Relaxed structures from a DFT study of Ge substituting for Cu at the (211) twin boundary in θ-CuAl2

They can include metastable forms and reference structures, such as a clean host or a free molecule. Learned potentials proposed many of the starting structures, and made any amorphous part.

A slab (Al96Cu47Ge), relaxed in r2SCAN with the first 24 atoms held:
144
Lattice="6.8402 -4.8015 0 1.689 9.603 0 0 0 39.64" pbc="T T F"
Cu 1.571 2.317 17.955
Cu 2.416 7.118 17.955
Al 5.417 0.649 18.338
Al 6.262 5.45 18.338
Al 0.703 0.057 18.611
Al 1.547 4.858 18.611
Al 2.96 -1.743 18.666
Al 3.805 3.059 18.666
Al 6.166 -2.003 18.966
Al 7.01 2.799 18.966
Cu 3.075 0.682 19.226
Cu 3.92 5.484 19.226
Cu 1.445 2.041 20.403
Cu 2.289 6.843 20.403
Al 4.431 -0.789 20.708
Al 5.276 4.013 20.708
Al 5.963 -3.666 20.989
Al 6.808 1.135 20.989
Al 1.511 -0.405 21.178
Al 2.356 4.396 21.178
Al 3.778 1.839 21.382
Al 4.623 6.64 21.382
Cu 6.763 -1.296 21.505
Cu 7.607 3.505 21.505
Ge 7.087 2.695 6.014
Cu 6.253 -2.044 6.461
Al 3.353 1.108 6.866
Al 4.205 5.902 6.899
Al 6.188 0.363 6.989
Al 7.051 5.251 7.018
Al 1.663 3.523 7.068
Al 2.502 8.331 7.111
Al 4.027 -1.539 7.22
Al 4.861 3.254 7.282
Cu 0.903 1.186 7.469
Cu 1.722 6.028 7.492
Cu 2.389 -0.258 8.729
Cu 3.2 4.542 8.737
Al 7.076 2.747 8.883
Al 6.274 -2.084 8.969
Al 4.759 0.575 9.283
Al 5.597 5.35 9.299
Al 2.378 2.197 9.409
Al 3.229 6.991 9.427
Al 0.045 0.054 9.652
Al 0.893 4.885 9.662
Cu 3.907 -1.761 9.82
Cu 4.749 3.056 9.859
Cu 6.245 1.595 11.046
Cu 5.387 -3.218 11.062
Al 2.399 -0.247 11.265
Al 3.244 4.577 11.274
Al 0.887 2.432 11.586
Al 1.736 7.232 11.609
Al 5.384 -0.745 11.669
Al 6.225 4.057 11.701
Al 3.902 1.905 11.989
Al 4.746 6.712 12.001
Cu 0.047 0.095 12.207
Cu 0.889 4.909 12.217
Cu 2.394 3.433 13.377
Cu 3.248 8.239 13.389
Al 5.394 -3.157 13.612
Al 6.244 1.643 13.613
Al 3.904 -0.513 13.919
Al 4.737 4.295 13.931
Al 1.563 1.108 13.988
Al 2.417 5.911 13.996
Al 6.885 -1.023 14.341
Al 7.731 3.778 14.339
Cu 3.905 1.957 14.542
Cu 4.748 6.762 14.56
Cu 5.386 0.511 15.748
Cu 6.234 5.313 15.75
Al 2.401 3.474 15.907
Al 3.248 8.276 15.915
Al 6.883 -3.412 16.19
Al 7.727 1.386 16.19
Al 4.518 -1.815 16.407
Al 5.357 2.99 16.401
Al 3.06 0.784 16.673
Al 3.902 5.578 16.673
Cu 6.895 -0.931 16.896
Cu 7.74 3.87 16.892
Cu 5.306 0.254 22.738
Cu 6.15 5.056 22.738
Al 1.436 2.012 22.946
Al 2.281 6.812 22.946
Al 5.288 -2.232 23.384
Al 2.982 -0.616 23.352
Al 6.133 2.569 23.385
Al 3.826 4.186 23.352
Al 7.615 -0.13 23.689
Al 8.458 4.671 23.689
Cu 3.784 1.711 23.921
Cu 4.628 6.513 23.921
Cu 2.274 3.174 25.079
Cu 3.119 7.976 25.08
Al 5.28 0.172 25.291
Al 6.124 4.974 25.291
Al 6.776 -2.48 25.613
Al 7.621 2.322 25.615
Al 2.279 0.709 25.733
Al 3.124 5.51 25.733
Al 3.783 -1.953 26.026
Al 4.628 2.849 26.025
Cu 7.619 -0.155 26.242
Cu 8.463 4.647 26.242
Cu 5.279 -3.49 27.416
Cu 6.123 1.311 27.417
Al 2.282 3.127 27.643
Al 3.126 7.928 27.644
Al 6.114 -1.159 28.042
Al 3.773 0.471 27.961
Al 6.959 3.643 28.042
Al 4.618 5.272 27.96
Al 0.788 0.983 28.368
Al 1.633 5.784 28.367
Cu 3.777 -2 28.566
Cu 4.622 2.801 28.565
Cu 2.295 -0.526 29.792
Cu 3.14 4.276 29.791
Al 5.291 -3.509 29.982
Al 6.135 1.292 29.981
Al 0.776 3.424 30.213
Al 1.62 8.226 30.212
Al 3.145 1.79 30.335
Al 3.991 6.591 30.335
Al 4.646 -0.865 30.668
Al 5.492 3.937 30.666
Cu 0.77 0.963 30.917
Cu 1.615 5.764 30.917
Cu 6.134 -2.362 32.168
Cu 6.979 2.439 32.166
Al 2.431 -0.303 32.393
Al 3.276 4.496 32.392
Al 6.932 -0.048 32.589
Al 4.586 1.696 32.65
Al 7.777 4.755 32.59
Al 5.431 6.497 32.651
Al 1.739 2.346 32.755
Al 2.585 7.148 32.753
Cu 4.654 -0.752 33.157
Cu 5.499 4.049 33.155

A slab (Al96Cu47Ge), relaxed in r2SCAN with the first 24 atoms held:
144
Lattice="6.8402 -4.8015 0 1.689 9.603 0 0 0 39.64" pbc="T T F"
Cu 1.571 2.317 17.955
Cu 2.416 7.118 17.955
Al 5.417 0.649 18.338
Al 6.262 5.45 18.338
Al 0.703 0.057 18.611
Al 1.547 4.858 18.611
Al 2.96 -1.743 18.666
Al 3.805 3.059 18.666
Al 6.166 -2.003 18.966
Al 7.01 2.799 18.966
Cu 3.075 0.682 19.226
Cu 3.92 5.484 19.226
Cu 1.445 2.041 20.403
Cu 2.289 6.843 20.403
Al 4.431 -0.789 20.708
Al 5.276 4.013 20.708
Al 5.963 -3.666 20.989
Al 6.808 1.135 20.989
Al 1.511 -0.405 21.178
Al 2.356 4.396 21.178
Al 3.778 1.839 21.382
Al 4.623 6.64 21.382
Cu 6.763 -1.296 21.505
Cu 7.607 3.505 21.505
Cu 6.237 -2.013 6.481
Al 4.089 5.923 6.836
Al 3.49 1.181 6.977
Al 7.017 5.29 7.014
Al 1.67 3.544 7.057
Al 2.39 8.31 7.127
Al 6.186 0.357 7.168
Al 4.997 3.39 7.206
Al 4.004 -1.618 7.292
Cu 0.933 1.184 7.409
Cu 1.674 6.019 7.489
Cu 2.393 -0.276 8.69
Cu 3.207 4.53 8.729
Al 7.07 2.719 8.849
Al 6.247 -2.106 8.966
Al 5.563 5.386 9.299
Al 4.707 0.541 9.411
Al 2.379 2.191 9.426
Al 3.218 6.993 9.431
Al 0.065 0.051 9.637
Al 0.9 4.869 9.668
Cu 4.761 3.052 9.824
Cu 3.891 -1.758 9.894
Cu 5.394 -3.233 11.066
Cu 6.25 1.593 11.055
Al 2.399 -0.234 11.266
Al 3.248 4.558 11.266
Al 0.888 2.421 11.592
Al 1.733 7.225 11.604
Al 5.39 -0.763 11.727
Al 6.226 4.049 11.678
Al 3.912 1.908 11.993
Al 4.732 6.697 11.999
Cu 0.052 0.089 12.207
Cu 0.891 4.896 12.22
Cu 2.397 3.422 13.378
Cu 3.242 8.232 13.388
Al 5.395 -3.165 13.61
Al 6.243 1.64 13.611
Al 3.89 -0.515 13.944
Al 4.739 4.285 13.927
Al 1.561 1.104 14.002
Al 2.411 5.899 13.997
Al 6.885 -1.03 14.346
Al 7.731 3.772 14.34
Cu 3.903 1.956 14.553
Cu 4.746 6.756 14.555
Cu 5.387 0.51 15.75
Cu 6.231 5.309 15.747
Al 2.401 3.476 15.911
Al 3.244 8.275 15.913
Al 6.879 -3.413 16.192
Al 7.724 1.388 16.193
Al 4.515 -1.817 16.409
Al 5.356 2.988 16.406
Al 3.058 0.782 16.674
Al 3.903 5.581 16.673
Cu 6.893 -0.93 16.896
Cu 7.737 3.87 16.894
Cu 5.307 0.25 22.74
Cu 6.151 5.053 22.739
Al 1.436 2.009 22.943
Al 2.281 6.813 22.945
Al 2.981 -0.62 23.349
Al 3.831 4.18 23.35
Al 5.287 -2.236 23.382
Al 6.138 2.566 23.385
Al 7.618 -0.13 23.689
Al 8.459 4.669 23.69
Cu 3.785 1.705 23.922
Cu 4.628 6.511 23.92
Cu 2.275 3.166 25.073
Cu 3.119 7.975 25.075
Al 5.279 0.167 25.293
Al 6.121 4.973 25.293
Al 6.777 -2.486 25.614
Al 7.628 2.315 25.618
Al 2.284 0.702 25.738
Al 3.125 5.507 25.732
Al 3.78 -1.958 26.03
Al 4.633 2.852 26.021
Cu 7.621 -0.161 26.236
Cu 8.461 4.641 26.244
Cu 5.278 -3.493 27.421
Cu 6.129 1.308 27.413
Al 2.286 3.114 27.627
Al 3.132 7.922 27.632
Al 4.626 5.263 27.95
Al 6.121 -1.16 28.05
Al 3.784 0.45 27.957
Al 6.966 3.631 28.051
Al 1.643 5.769 28.348
Al 0.783 0.975 28.358
Cu 3.78 -2.004 28.577
Cu 4.627 2.788 28.559
Cu 2.274 -0.558 29.799
Cu 3.157 4.256 29.765
Al 5.266 -3.512 29.982
Al 6.157 1.274 29.975
Al 0.758 3.432 30.244
Al 1.618 8.187 30.237
Al 3.084 1.777 30.274
Al 4.022 6.559 30.348
Al 4.642 -0.838 30.703
Al 5.504 3.906 30.699
Cu 0.737 0.953 30.884
Cu 1.653 5.719 30.89
Cu 7.035 2.387 32.145
Cu 6.1 -2.342 32.162
Al 2.421 -0.358 32.386
Al 3.3 4.437 32.397
Al 7.727 4.756 32.542
Al 4.38 1.747 32.597
Al 5.463 6.417 32.648
Al 7.18 -0.117 32.767
Al 1.67 2.253 32.778
Al 2.633 7.072 32.761
Cu 4.746 -0.609 33.217
Cu 5.523 3.878 33.27
Ge 6.085 1.491 34.423

A slab (Al96Cu47Ge), relaxed in r2SCAN with the first 24 atoms held:
144
Lattice="6.8402 -4.8015 0 1.689 9.603 0 0 0 39.64" pbc="T T F"
Cu 1.571 2.317 17.955
Cu 2.416 7.118 17.955
Al 5.417 0.649 18.338
Al 6.262 5.45 18.338
Al 0.703 0.057 18.611
Al 1.547 4.858 18.611
Al 2.96 -1.743 18.666
Al 3.805 3.059 18.666
Al 6.166 -2.003 18.966
Al 7.01 2.799 18.966
Cu 3.075 0.682 19.226
Cu 3.92 5.484 19.226
Cu 1.445 2.041 20.403
Cu 2.289 6.843 20.403
Al 4.431 -0.789 20.708
Al 5.276 4.013 20.708
Al 5.963 -3.666 20.989
Al 6.808 1.135 20.989
Al 1.511 -0.405 21.178
Al 2.356 4.396 21.178
Al 3.778 1.839 21.382
Al 4.623 6.64 21.382
Cu 6.763 -1.296 21.505
Cu 7.607 3.505 21.505
Cu 6.272 -1.97 6.481
Cu 7.118 2.832 6.482
Al 3.361 1.132 6.889
Al 4.203 5.932 6.887
Al 6.204 0.48 6.987
Al 7.049 5.282 6.984
Al 1.707 3.539 7.056
Al 2.553 8.339 7.055
Al 4.051 -1.523 7.249
Al 4.896 3.282 7.248
Cu 0.912 1.223 7.473
Cu 1.757 6.025 7.476
Cu 2.39 -0.254 8.723
Cu 3.234 4.547 8.724
Al 6.266 -2.079 8.971
Al 7.111 2.723 8.972
Al 4.765 0.572 9.304
Al 5.61 5.374 9.302
Al 2.396 2.206 9.428
Al 3.241 7.008 9.427
Al 0.069 0.079 9.655
Al 0.912 4.879 9.657
Cu 3.916 -1.743 9.85
Cu 4.761 3.059 9.849
Cu 5.396 -3.215 11.074
Cu 6.239 1.587 11.074
Al 2.409 -0.234 11.271
Al 3.252 4.567 11.271
Al 0.891 2.429 11.593
Al 1.736 7.23 11.593
Al 5.386 -0.743 11.689
Al 6.231 4.058 11.688
Al 3.903 1.908 11.995
Al 4.747 6.71 11.994
Cu 0.053 0.098 12.218
Cu 0.897 4.9 12.22
Cu 2.397 3.429 13.384
Cu 3.241 8.231 13.383
Al 5.398 -3.159 13.616
Al 6.242 1.643 13.617
Al 3.894 -0.513 13.935
Al 4.739 4.289 13.932
Al 1.566 1.106 14
Al 2.409 5.907 14.001
Al 6.888 -1.024 14.346
Al 7.732 3.776 14.345
Cu 3.903 1.959 14.554
Cu 4.747 6.76 14.553
Cu 5.387 0.511 15.75
Cu 6.232 5.312 15.749
Al 2.401 3.476 15.915
Al 3.245 8.277 15.913
Al 6.879 -3.411 16.192
Al 7.723 1.39 16.194
Al 4.513 -1.814 16.407
Al 5.359 2.988 16.407
Al 3.058 0.783 16.672
Al 3.905 5.584 16.674
Cu 6.893 -0.93 16.895
Cu 7.739 3.872 16.895
Cu 5.306 0.249 22.744
Cu 6.153 5.056 22.735
Al 1.437 2.009 22.944
Al 2.279 6.811 22.946
Al 5.285 -2.237 23.388
Al 2.98 -0.62 23.352
Al 6.135 2.567 23.382
Al 3.833 4.181 23.352
Al 7.618 -0.131 23.687
Al 8.458 4.672 23.689
Cu 3.785 1.707 23.923
Cu 4.628 6.509 23.917
Cu 2.27 3.168 25.075
Cu 3.122 7.97 25.078
Al 5.279 0.165 25.293
Al 6.125 4.973 25.289
Al 6.777 -2.491 25.617
Al 7.626 2.315 25.611
Al 2.279 0.701 25.734
Al 3.135 5.502 25.737
Al 3.781 -1.974 26.032
Al 4.632 2.865 26.017
Cu 7.623 -0.157 26.236
Cu 8.457 4.634 26.237
Cu 5.285 -3.508 27.436
Cu 6.126 1.315 27.399
Al 2.281 3.135 27.634
Al 3.122 7.895 27.629
Al 3.793 0.451 27.945
Al 6.124 -1.159 28.045
Al 4.619 5.27 27.972
Al 6.984 3.617 28.076
Al 0.798 0.974 28.333
Al 1.63 5.773 28.384
Cu 4.62 2.799 28.546
Cu 3.779 -2.023 28.569
Cu 2.3 -0.556 29.758
Cu 3.14 4.275 29.783
Al 5.255 -3.525 29.99
Al 6.172 1.307 29.956
Al 0.761 3.464 30.24
Al 3.09 1.788 30.268
Al 1.677 8.185 30.269
Al 3.986 6.587 30.413
Al 4.691 -0.81 30.638
Al 5.485 3.874 30.682
Cu 0.758 0.936 30.846
Cu 1.63 5.758 30.974
Cu 6.134 -2.302 32.095
Al 2.43 -0.465 32.289
Al 3.292 4.496 32.371
Al 7.198 2.362 32.458
Al 7.711 4.917 32.536
Al 4.358 1.78 32.617
Al 5.479 6.526 32.644
Al 1.666 2.144 32.806
Al 7.273 -0.257 32.855
Cu 4.731 -0.615 33.172
Cu 5.521 3.961 33.223
Ge 5.98 1.272 34.492
